| Crystal | Space group | System | Theory | Remark | Result |
|---|---|---|---|---|---|
| the reaction CoCp(CO)2* → CoCp(CO)* + CO* on Co/Si-terminated CoSi(100) precovered with 6.4 Cl per nm² | - | 1.56 nm² cell | optB88-vdW//rev-vdW-DF2 | the same calculation in rev-vdW-DF2 missed its lab check on clean surfaces' barriers; the surface itself rearranges; the layer rearranges into a higher form than its reference, and a lower one may exist; the barrier may be too high, as the path starts above the reactants' lowest state | activation barrier from the adsorbed reactant 1.12 eV |
| extra iridium atom in CH2-bridged organosilicate glass (SiCOH) with a CH2 bridge fraction of 0.25 | - | total cell charge 0, mean over cells of the lowest-energy site | r²SCAN | the glass is a bond-switching model | Bader charge of Ir -0.99 e; net spin moment 1 μB |
| zinc-blende GaAs | F-43m | Ga on As's site next to Si on As's site, charge +1, spin 1, about Cs symmetry, nucleus: Ga with 3 Ga at 2.55 to 2.59 Å, part of the defect and with the most spin | HSE06 | the ground state is unsure | net spin on the atom (in its Voronoi cell) 0.534 electrons; net s spin on the atom (in its PAW sphere) -0.008 electrons; net p spin on the atom (in its PAW sphere) 0.438 electrons; net d spin on the atom (in its PAW sphere) 0.017 electrons |
| 3-atom Mn cluster on β-Si3N4(10-10) with 4.5 NH2 and 4.5 NH per nm² | - | putative global minimum, unreacted with the surface | r²SCAN+rVV10 | this method missed its lab check; may include a change of the surface itself | binding energy per atom against isolated adatoms (positive if bound) 0.67 eV; energy to detach one atom as an isolated adatom 1.33 eV; binding energy per atom against free atoms (positive if bound) 1.33 eV |
| Si(111), with one H on each top Si atom, then modified (H replaced by I: 7.8 per nm²) | - | recoil ejection of SiI from the surface, kick along the outward normal to the group SiI as a whole, which has 3 Si-Si bonds to the surface and whose Si lies 2.45 Å below the highest atom, 1.15 nm² cell at 0 K, one trajectory after a recoil of 29.07 eV, the departing fragment being the kicked atoms with any ligands that hung on them, less any that have broken away | r²SCAN molecular dynamics | - | force pulling the departing fragment back (at 64.35 fs) 1.18 eV/Å; force pulling the departing fragment back (at 74.16 fs) 0.96 eV/Å; force pulling the departing fragment back (at 121.66 fs) 0.03 eV/Å; force pulling the departing fragment back (at 137.27 fs) -0.01 eV/Å |
| hydroxylated monoclinic HfO2(-111), with 2.3 terminal OH, 2.3 bridging OH and 2.3 H2O per nm² | - | one impact of a neutral 25 eV Ar atom, incident along the normal, on a line that passes 1.16 Å from H 0.2 Å above the top and 1.18 Å from O 0.3 Å below the top, slab at 0 K, depths below the host's highest atom, negative above it | r²SCAN molecular dynamics | the total energy wasn't well conserved; one trajectory, not a mean | gain in potential energy (at 129.5 fs) 9.71 eV; gain in potential energy (at 170.2 fs) 9.95 eV; gain in potential energy (at 454 fs) 5.76 eV |
| cyclo-C(CHCH)CHCHCHCH adsorption structure on RuAl(110) with Al/Ru surface termination | - | - | rev-vdW-DF2 | - | net Bader charge on the adsorbate -1.12 e; work function change on adsorption (one adsorbate per 1.01 nm²) -0.66 eV; highest harmonic wavenumber of the adsorbate 3096 cm-1 |
| sapphire (aluminum(III) oxide) | - | complex of carbon at the oxygen position and an oxygen-site vacancy, spin magnetic moments of 1 and 0 μB in charge states -1 and -2, respectively, metastable in charge state -2 | HISS | such values missed their lab check | emission width at 0 K (electron capture at charge -1) 0.71 eV; emission width at 0 K (hole capture at charge -2) 0.58 eV |
| alpha-quartz SiO2 | P3221 | C on O's site next to C on Si's site, in its lowest form at each charge | HSE06 | the supercell may bias an open shell's anisotropy; not checked against measurements | lowest principal value of the elastic dipole (positive if it expands the crystal) (charge +1, Fermi level at the valence band top) -18.9 eV; middle principal value of the elastic dipole (positive if it expands the crystal) (charge +1, Fermi level at the valence band top) -3.0 eV; highest principal value of the elastic dipole (positive if it expands the crystal) (charge +1, Fermi level at the valence band top) 5.0 eV |
| Ru(0001) slab, initially bare, with I surface coverage of 11.9 atoms per square nanometre | - | reaction I(g) → I(surface), cell area 0.76 nm² | r²SCAN+rVV10 | this method missed its lab check; a rebuilt layer, which a real surface needn't reach | mean reaction energy (from zero up to this coverage) -2.32 eV |
| alpha-As2Te3 | C2/m | Rh on As's site, on the 4i site with 6 Te neighbours at a mean 2.87 Å | DD-RSH-CAM | a further charge may be stable; this method missed its lab check | only stable charge 0.00 e |
| cubic metallic silver | Fm-3m, no. 225 | free-standing (111) slab, 1.19 nm thick,, slab of 5 atomic layers, ordered Cl adlayer (6.9 atoms/nm²) on the top surface | r²SCAN | - | density of states at the Fermi level (per atom of the conductor) 0.382 states/(eV atom) |